We ran r2SCAN meta-GGA on intermetallic Li₂Sc₃Pt₃ in #193 and found that its G is 24 GPa and its tensile modulus is 67 GPa.

We ran r2SCAN meta-GGA on Sr₁₄Sn₃As₁₂ (strontium tin arsenide) in #146 and found that its G is 25 GPa and its tensile modulus is 62 GPa.

We ran r2SCAN+rVV10 on LaNi in Cmcm and found that its G is 14 GPa and its tensile modulus is 39 GPa.

When intermetallic LaMg₆Zn₂ in #123 is calculated with r2SCAN meta-GGA, the G is 24 GPa and the tensile modulus is 62 GPa.

We ran r2SCAN meta-GGA on orthorhombic LaLuO₃ and found that its G is 75 GPa and its tensile modulus is 193 GPa.

We ran r2SCAN meta-GGA on intermetallic Y₁₃Co₂ in #12 and found that its G is 23 GPa and its tensile modulus is 58 GPa.

We ran r2SCAN meta-GGA on NiGe₂ (nickel germanide) in #64 and found that its G is 52 GPa and its tensile modulus is 136 GPa.

We ran r2SCAN meta-GGA on LiZrSb (lithium zirconium antimonide) in #129 and found that its G is 43 GPa and its tensile modulus is 108 GPa.